Within r2SCAN, hafnium diffusion by exchange with a vacancy in TaN (tantalum mononitride) [No. 187] (on Ta's site, paired with a vacancy of Ta) (remark: not checked against measurements; activation energies built on it missed their lab check) is found to have a migration energy in the (001) plane of 3.91 eV, an upper bound on the 3D migration barrier of 4.12 eV and a peak energy of the highest impurity–vacancy exchange step, measured from the most strongly bound impurity–vacancy pair of 3.06 eV.
Gold interstitial migration in NbC (niobium monocarbide) [No. 225] was studied in RPBE on r2SCAN geometries (remark: not checked against measurements; the ideal crystal is unstable in this method), where its migration barrier in all three dimensions equals 3.78 eV, its dissolution energy of Au at the rate-limiting saddle point (reference: bulk gold) equals 12.10 eV, its energy of the true interstitial relative to the lowest-energy configuration, in which it occupies a host site equals 1.97 eV and its interstitial migration energy Em along a path that never takes a substitutional site equals 1.81 eV.
Within RPBE, the Ir adatom on fcc Ir(210) (ideal cut) (remark: the same calculation in r2SCAN missed its lab check; this ideal face wouldn't be stable in equilibrium) is found to have an activation energy for migration along [001] of 1.31 eV and an activation energy for migration across [001] of 1.61 eV.
Iridium diffusion by exchange with a vacancy in RhAl (rhodium aluminide) [No. 221] (on Rh's site, paired with a vacancy of Rh) was studied in RPBE on r2SCAN geometries (remark: not checked against measurements; activation energies built on it missed their lab check), where its migration barrier in all three dimensions equals 3.86 eV and its peak energy of the highest impurity–vacancy exchange step, measured from the most strongly bound impurity–vacancy pair equals 3.86 eV.
Within PBEsol on r2SCAN geometries, hafnium diffusion by exchange with a vacancy in WC (tungsten carbide) [No. 187] (on W's site, paired with a vacancy of W) (remark: not checked against measurements; activation energies built on it missed their lab check) is found to have a migration energy in the (001) plane of 4.02 eV, an upper bound on the 3D migration barrier of 4.06 eV and a peak energy of the highest impurity–vacancy exchange step, measured from the most strongly bound impurity–vacancy pair of 2.25 eV.
Within PBEsol on r2SCAN geometries, vanadium interstitial migration in NiSi2 (nickel disilicide) [No. 225] (remark: not checked against measurements; a lower path may be missing) is found to have a migration barrier in all three dimensions of 5.51 eV and a dissolution energy of V at the rate-limiting saddle point (reference: bulk vanadium) of 4.82 eV.
Within PBEsol on r2SCAN geometries, Fe migration by the interstitial mechanism in CoSi2 [Fm-3m] (remark: not checked against measurements) is found to have a migration barrier in all three dimensions of 3.07 eV and a dissolution energy of Fe at the rate-limiting saddle point (reference: bulk iron) of 2.09 eV.
Within optB86b-vdW on r2SCAN geometries, Ta migration by the interstitial mechanism in VN [P-6m2] (remark: not checked against measurements; a lower path may be missing) is found to have a migration energy in the (001) plane of 3.43 eV and a dissolution energy of Ta at the rate-limiting saddle point (reference: bulk tantalum) of 12.93 eV.
Vanadium diffusion by exchange with a vacancy in NiAl (nickel monoaluminide) [No. 221] (on Ni's site, paired with a vacancy of Ni) was studied in optB86b-vdW on r2SCAN geometries (remark: not checked against measurements; an upper bound; activation energies built on it missed their lab check), where its migration barrier in all three dimensions equals 2.58 eV and its peak energy of the highest impurity–vacancy exchange step, measured from the most strongly bound impurity–vacancy pair equals 2.24 eV.
Within RPBE on r2SCAN geometries, indium diffusion by exchange with a vacancy in MoC (molybdenum monocarbide) [No. 187] (on C's site, paired with a vacancy of C) (remark: not checked against measurements; an upper bound; activation energies built on it missed their lab check) is found to have a migration energy in the (001) plane of 2.41 eV, an upper bound on the 3D migration barrier of 4.16 eV and a peak energy of the highest impurity–vacancy exchange step, measured from the most strongly bound impurity–vacancy pair of 1.93 eV.
Sodium interstitial migration in NbN (niobium mononitride) [No. 187] was studied in PBEsol on r2SCAN geometries (remark: not checked against measurements), where its diffusion barrier along [001] equals 2.22 eV, its migration barrier in all three dimensions equals 2.91 eV and its dissolution energy of Na at the rate-limiting saddle point (reference: bulk sodium) equals 12.28 eV.
Within optB86b-vdW on r2SCAN geometries, niobium diffusion by exchange with a vacancy in RuTi [No. 221] (on Ru's site, paired with a vacancy of Ru) (remark: not checked against measurements; a structure wasn't relaxed in its final electronic state; an upper bound; activation energies built on it missed their lab check) is found to have a migration barrier in all three dimensions of 4.00 eV and a peak energy of the highest impurity–vacancy exchange step, measured from the most strongly bound impurity–vacancy pair of 2.54 eV.